Ni5B2 (42-1) surface [C2/c], no spin; PBEsol; work function 4.96 eV
Hf5O2 [C2/c], (112) surface; r2SCAN; work function 3.80 eV